{"compound": "titanium(III) nitride (TiN)", "space_group": "#225", "system": "free-standing 1.2 nm thick (110) film, 8 atomic layers thick, [1-10] transport direction, T = 300 K", "method": "PBEsol on rescaled r2SCAN geometries", "remark": "not checked against measurements", "width-normalised ballistic conductance for a chemical potential shift of -0.2 eV [G₀/nm]": 12.6, "width-normalised ballistic conductance for a chemical potential shift of -0.1 eV [G₀/nm]": 12.3, "width-normalised ballistic conductance for a chemical potential shift of +0.1 eV [G₀/nm]": 11.9, "width-normalised ballistic conductance for a chemical potential shift of +0.2 eV [G₀/nm]": 12.4}
{"compound": "a-InGaZnO4 (cooling rate 3 K/ps)", "system": "O atom (neighbours Ga at 1.83 Å (which has 4 O), In at 2.15 Å (3 O), In at 2.21 Å (6 O); 3.85 Å from the defect) at an O vacancy holding one H (charge -1; as H on metal; the missing O was bonded to 1 Ga and 3 Zn; nearest metals Zn at 2.0 Å, Ga at 2.0 Å, In at 2.1 Å, Zn at 2.8 Å and Ga at 2.9 Å)", "method": "LAK ΔSCF on r2SCAN geometries", "remark": "not checked against measurements; a learned potential made the glass; metals trap two of the electrons, and in HSE06 such forms are almost never as stable as charge +1; without the cell's charged background, about 0.2 eV higher per unit of positive charge", "oxygen 1s core-level binding energy minus its mean value in the film without defects [eV]": -0.48}
{"compound": "reaction Ta((CH3)3CN)N* → TaN* + (CH3)3CN* on N-terminated ε-TaN(10-11)", "method": "rev-vdW-DF2", "remark": "this method missed its lab check; no saddle, and the path may rise further", "E_max(proposed path) − E(adsorbed reactant) [eV]": 1.17}
{"compound": "CH2NH2 adsorbate on the mixed molybdenum/nitrogen termination of beta-Mo2N(001)", "method": "rev-vdW-DF2", "remark": "the program warned about an electronic state", "Bader charge on the adsorbate (net) [e]": -0.34, "adsorbate-induced work function change, one adsorbate per 1.08 nm² [eV]": -0.50, "wavenumber of the stiffest harmonic adsorbate mode [cm^-1]": 3413}